Calculated properties

the gas-phase protolysis TaH2(CH3O)Cp2 + CH3OH → TaH(CH3O)2Cp2 + H2
functional: ωB97X-D3(BJ)
S(products) − S(reactants) at 298 K and 1 bar: -52.0 J/(mol K)
zero-point energy correction to the reaction enthalpy: -17.1 kJ/mol

(101) face of α-cristobalite (SiO2) bearing 4.9 NH2 per square nanometre, reaction N-H* + MgCp2 → N-Mg(C5H5)* + CpH (first ligand exchange), 1.63 nm² supercell
functional: rev-vdW-DF2//r²SCAN+rVV10
remark: r2SCAN+rVV10 missed its lab check on barriers; the surface is metastable, as it has a lower form
reaction barrier with respect to the adsorbed initial state: 0.78 eV
transition-state energy relative to the separated reactants: -0.14 eV
reverse barrier (from the adsorbed state): 0.42 eV
largest energy rise from any state to any later state along the reaction coordinate, including product desorption: 0.78 eV

t-HfO2 (space group P42/nmc) co-doped with 6.25% Al and 6.25% Gd on cation sites plus 3.12% compensating V_O per O site, zero pressure, one Hf28Al2Gd2O62 SQS
functional: r2SCAN
remark: not checked against measurements; the tetragonal cell is distorted, and is tetragonal only on average
minimum pseudocubic lattice parameter: 5.093 Å
bpc (apc ≤ bpc ≤ cpc): 5.096 Å
longest edge of the pseudocubic cell: 5.156 Å

TiN(111) with a full NH adlayer extending the nitrogen sublattice, I atom (in I3Ti; bonded to Ti; accepting an H bond from N; one of 3 alike) of the adsorbed product of the step N-H* + TiI4 → N-TiI3* + HI, θ = 1.08 nm⁻²
functional: r²SCAN ΔSCF on r²SCAN+rVV10 geometries
remark: its lab check passed, but had no case like this; an idealized termination; the product may have lower forms
I 3d5/2 core-level binding energy (CLBE, Fermi-level reference, aligned to one measured peak): 618.56 eV

Ga2O3 with an amorphous structure, O atom (bonded to 3 Ga at 1.90 to 1.93 Å), defect-free, melt-quenched sample 6
functional: LAK on r²SCAN geometries
remark: such values missed their lab check; a learned potential made the glass
electric quadrupole coupling constant C_Q of the O-17 nucleus: 4.60 MHz

bare Mo(110), band of the Mo-C stretch of CH3 bonded to Mo and Si (mixed with the skeletal bend at Si bonded to three C and three Mo; symmetric Mo-Si stretch of Si bonded to three C and three Mo; one mode per cell) at the reacting site before the step Cl* + SiMe3* → SiMe3Cl (earlier: SiMe3Cl dissociates at its bond to Cl), 1.1 nm² cell
functional: rev-vdW-DF2
average interatomic distance in the bonds that stretch: 2.629 Å

gaseous RhCp(chd), name: (1,3-cyclohexadiene)(cyclopentadienyl)rhodium
functional: G0W0@ωB97X-D3(BJ)//ωB97X-D3(BJ)
remark: not checked against measurements
electron binding energy of occupied level 19, numbered downward from the highest with degenerate levels taken together: 19.3 eV
electron binding energy of occupied level 20, numbered downward from the highest with degenerate levels taken together: 19.8 eV
electron binding energy of occupied level 21, numbered downward from the highest with degenerate levels taken together: 22.4 eV
electron binding energy of occupied level 22, numbered downward from the highest with degenerate levels taken together: 22.9 eV
electron binding energy of occupied level 23, numbered downward from the highest with degenerate levels taken together: 23.6 eV
electron binding energy of occupied level 24, numbered downward from the highest with degenerate levels taken together: 25.9 eV

the gas-phase abstraction MoBr4 + SiCl3 → MoBr3 + SiBrCl3
functional: transition-state theory with Eckart tunneling on ωB97M-V//ωB97X-D3(BJ)
remark: not checked against measurements; overstated, as the saddle lies below the reactants
log10 k at 100 °C (high-pressure limit, k in cm³ molecule⁻¹ s⁻¹): -11.3
log10 k at 200 °C (high-pressure limit, k in cm³ molecule⁻¹ s⁻¹): -12.2
log10 k at 300 °C (high-pressure limit, k in cm³ molecule⁻¹ s⁻¹): -12.8
log10 k at 400 °C (high-pressure limit, k in cm³ molecule⁻¹ s⁻¹): -13.2